DFT results

aqueous half-reaction [FeCl4]⁻ + e⁻ ⇌ [FeCl4]²⁻
functional: r²SCAN-D4/SMD//B3LYP-D4 with 12 explicit outer waters
remark: the method's mean absolute error on like measurements is 0.30 V
standard half-cell reduction potential versus SHE: 0.14 V

electron-attachment-induced fragmentation of vapor-phase MoCl₃I into MoCl₂I⁻ and neutral Cl
functional: B2GP-PLYP-D3(BJ)//ωB97X-D3(BJ)
remark: not checked against measurements
reaction threshold energy from thermochemistry at 0 K: 1.03 eV

bare Ru(0001), ordered monolayer of the thiol C11H22S (R-SH → RS* + ½ H2, R = undec-10-enyl)
functional: rev-vdW-DF2
remark: this kind of calculation missed its lab check
surface coverage that minimizes the energy per molecule (out of 3.97, 4.54 and 5.29): 3.97 molecules/nm²

monoclinic HfO₂ (space group P2₁/c, No. 14), interstitial C diffusion, path: the lowest for long-range travel along one line, charge +4
functional: DFT (r2SCAN)
remark: a rival form or path lies close; not checked against measurements
migration volume (positive if pressure raises the barrier): -10.9 Å3
strain derivative of the migration barrier for biaxial strain in the (001) plane (tensile positive): -82 meV/%
strain coefficient of the migration energy under uniaxial tension along [100]: 204 meV/%

the aqueous cleavage of the Si-O bond of SiF3-OSiH3 (a cluster model of SiO2) by H2PO4⁻, 3 further explicit waters, etchant at 1 mol/L, associative path
functional: ωB97M-V/C-PCM//B3LYP-D4
remark: this method missed its lab check; the change with temperature is unreliable
log10(k_Eyring/s⁻¹) per bond at 80 °C with 1 mol/L etchant: 7.4
log10(k_Eyring/s⁻¹) per bond at 160 °C with 1 mol/L etchant: 6.8

reaction Ti(CH3CH(CH3)O)4* → Ti(CH3CH(CH3)O)3(CH3C(CH3)O)* + H* on Al-terminated Al3Ti(110) precovered with 5.9 CH3 per nm², A = 1.87 nm²
functional: rev-vdW-DF2
remark: this method missed its lab check on clean surfaces' barriers; the barrier may be too low, as DFT didn't follow the whole path; it binds differently on the clean surface
change in transition-state energy from the clean surface, with both energies relative to the gas: 2.39 eV

2×1 reconstruction of the clean Ge(001) surface, reaction AsH2C(CH3)3(g) → AsHC(CH3)3* + H* (dissociative adsorption) at neighbouring atoms of two dimers in one row (bare Ge and bare Ge), surface supercell of 2.56 nm²
functional: rev-vdW-DF2//r²SCAN+rVV10
remark: not checked against measurements
E_ads of the unreacted molecule (negative = bound): -1.02 eV
reaction energy from separated reactants to product: -1.25 eV

H–Si(100)(2×1) with one Si–H bond per dimer atom, C atom (in C4F5; bonded to 2 C, and to Si of the surface) of reacted hexafluorobutadiene (split into C4F5 (on Si) and F (on Si)), adsorption density 0.85 nm⁻²
functional: r²SCAN ΔSCF on r²SCAN+rVV10 geometries
remark: not checked against measurements; other products may be lower
core-level C 1s binding-energy shift (relative to C bonded to 2 C and F in gaseous C4F6): -4.69 eV
initial-state part of the C 1s shift (relative to C bonded to 2 C and F in gaseous C4F6): -2.51 eV
final-state (screening) part of the C 1s shift (relative to C bonded to 2 C and F in gaseous C4F6): -2.18 eV

amorphous ternary oxide containing indium and gallium in a mole ratio of 1 to 1, Ga atom (bonded to 4 O; 3.64 Å from the defect) at an O vacancy holding two H (charge +2; as one H on metal and a hydroxyl; the missing O was bonded to 2 In and 1 Ga; nearest metals Ga at 1.9 Å, In at 2.3 Å, In at 2.3 Å, Ga at 3.6 Å and In at 3.7 Å)
functional: DFT (r2SCAN)
remark: not checked against measurements; a learned potential made the glass; without the cell's charged background, about 0.2 eV higher per unit of positive charge; with the core hole its sign may differ
initial-state contribution to the Ga 1s binding energy shift from the average over Ga atoms in the defect-free film: -0.34 eV
ΔEB(Ga 1s, initial state) with respect to the same site in the defect-free cell: -0.11 eV

reaction Mo(CH2CHCH2)Cp(CO)2* → MoCp(CO)2* + CH2CHCH2* on Mo(110) precovered with 1.7 CH2CHCH2 per nm², A = 1.75 nm²
functional: rev-vdW-DF2
remark: this method missed its lab check on clean surfaces' barriers; an adsorbed state may be short-lived
intrinsic activation energy of the surface step, from the adsorbed reactant: 0.22 eV

intermediate in the aqueous oxidation of the Si-Si bond of Si(AsH2)(SiH3)(OH)-SiH3 (a cluster model of silicon with arsenic) by HO2⁻, 3 further explicit waters, etchant at 1 mol/L, multistep oxidation; at this point: adduct
functional: B3LYP-D4/C-PCM
distance between the central Si and the leaving Si: 2.354 angstrom

(101) surface of α-cristobalite SiO₂ with a single-silanol density of 4.9 nm⁻², C atom (in C2F3O2; bonded to 2 O and C) of the adsorbed product of the step OH* + CF3COOH → O2CCF3* + H2O, adsorption density 0.61 nm⁻²
functional: r²SCAN on r²SCAN+rVV10 geometries
remark: the product may have lower forms; less sure, as electrons probably drifted into a level that the hole pulls down
q_Bader(C) with the core hole (hole charge included): 0.60 e
adsorbate Bader electron gain in the core-hole state (overstates charge transfer): 0.17

β-Si₃N₄ (space group P6₃/m, No. 176), Zr(Si), spin-polarized, total moment 1 μB at charge state -1 and 0 μB at charge state -2
functional: DD-r²SCAN
remark: such barriers missed their lab check, and real ones can be far lower
classical e⁻ capture barrier (CCD curve crossing, q_initial = -1): 0.00 eV
ΔEb for e⁻ capture (Marcus), initial charge state -1: 0.01 eV

amorphous ternary oxide containing indium and zinc in a mole ratio of 5 to 1, O atom (bonded to 3 In; 1.88 Å from the defect) at interstitial H (charge +1; as a hydroxyl; nearest metals In at 2.6 Å, In at 2.7 Å, In at 2.9 Å, In at 3.0 Å and In at 3.2 Å)
functional: DFT (r2SCAN)
remark: not checked against measurements; a learned potential made the glass; without the cell's charged background, about 0.2 eV higher per unit of positive charge; with the core hole its sign may differ
initial-state contribution to the O 1s binding energy shift from the average over O atoms in the defect-free film: -0.08 eV
ΔEB(O 1s, initial state) with respect to the same site in the defect-free cell: 0.27 eV

Al₂Ga₂Ca (space group I4/mmm, No. 139), crystal structure from r2SCAN
functional: r²SCAN + spin-orbit coupling
specific Sharvin conductance, (001) plane: 0.285 ×10¹⁵ S/m²
specific Sharvin conductance, (100) plane: 0.452 ×10¹⁵ S/m²
specific Sharvin conductance, (110) plane: 0.456 ×10¹⁵ S/m²
specific Sharvin conductance, (101) plane: 0.429 ×10¹⁵ S/m²
specific Sharvin conductance, (111) plane: 0.446 ×10¹⁵ S/m²

Ni substituting for Ti at the (011) twin boundary in C54 TiSi2, 3.53 solute atoms per nm², with a the shortest axis and c the longest
functional: DFT (r2SCAN)
minimum Ni-Si internuclear distance: 2.45 angstrom
dilation normal to the GB plane relative to the clean GB: -0.08 angstrom

reaction Al(CH3CH(CH2)CH3)2* → Al(CH3CH(CH2)CH3)* + CH3CH(CH2)CH3* on Al-terminated θ-CuAl2(001)
functional: optB88-vdW//rev-vdW-DF2
remark: the same calculation in rev-vdW-DF2 missed its lab check
intrinsic activation energy of the surface step, from the adsorbed reactant: 0.28 eV

Y-O bond breaking by OH⁻(aq) in Y₂O₃ modeled as an YCl₂(H₂O)-OY(OH)₂(H₂O) cluster, 3 extra explicit H2O, [etchant] = 1 M, hydrolysis pathway
functional: LC-ωPBE-D3(BJ)/SMD//B3LYP-D4
remark: this method missed its lab check; in ωB97M-V/SMD it lies below a neighboring minimum, so is no barrier from that side; includes the metal's uptake of water; the metal may hold too few waters; forms with a further bridge, which can be much lower, were left out
transition-state Gibbs energy with respect to the separated reactants (Y–O scission, 25 °C): -34.4 kJ/mol

amorphous 3:1:1 indium-gallium-zinc oxide, O atom (bonded to 3 In and 1 Zn; 2.82 Å from the defect) at an O vacancy holding two H (charge +2; as one H on metal and a hydroxyl; the missing O was bonded to 2 In and 2 Zn; nearest metals In at 2.0 Å, Zn at 2.2 Å, In at 2.4 Å, Zn at 2.7 Å and Zn at 3.1 Å)
functional: HSE06 on r²SCAN geometries
remark: such values missed their lab check; a learned potential made the glass
nuclear quadrupole coupling constant C_Q of ¹⁷O: 2.64 MHz

N_O in amorphous Ga-Zn oxide (Ga:Zn = 5:1), 0 charge state, N coordinated to three Ga atoms at 1.89, 1.95 and 1.98 Å
functional: DFT (r2SCAN)
remark: a learned potential made the glass
Bader charge q_Bader of that N: -1.18 e

reaction AgCl(C₂H₄)(g) + e⁻ → AgCl(g) + C₂H₄⁺(g) + 2e⁻
functional: ωB97M-V//ωB97X-D3(BJ)
remark: not checked against measurements
reaction threshold energy from thermochemistry at 0 K: 11.29 eV

Si-terminated TiSi(210) slab with SiBr₃I adsorbed (bulk axes b < c < a)
functional: r²SCAN+rVV10//rev-vdW-DF2
remark: the same calculation in rev-vdW-DF2 missed its lab check; some starts fell apart, so it may be short-lived
adsorbate binding energy (negative = attractive): -0.94 eV
formation energy w.r.t. HBr(g) + SiH₄(g) + HI(g) + H₂(g): -3.96 eV

interstitial N segregated to the (114)[11̄0] STGB of C11b-structured WSi₂, one segregated atom for every 0.82 nm² of boundary
functional: DFT (r2SCAN)
remark: not checked against measurements
ΔW_sep per solute atom (Rice-Wang), solute at the most stable site of either fracture surface, negative for embrittlement: -1.63 eV
change in the Griffith work of interfacial separation due to the solute (most stable site on either fracture surface): -0.32 J/m2
FS segregation energy of the solute from an interstitial site in bulk WSi₂, minimum-energy site on either fracture surface (negative = bound): -4.26 eV

Sc-substituted wurtzite GaN (8.33% cation-site substitution), (0001) growth plane, +1% biaxial strain, disorder represented by a single quasi-random Ga₄₄Sc₄N₄₈ supercell
functional: DFT (r2SCAN)
remark: the same calculation in r2SCAN+rVV10 missed its lab check
ε∞ perpendicular to c: 5.56
high-frequency dielectric constant parallel to the c axis: 5.66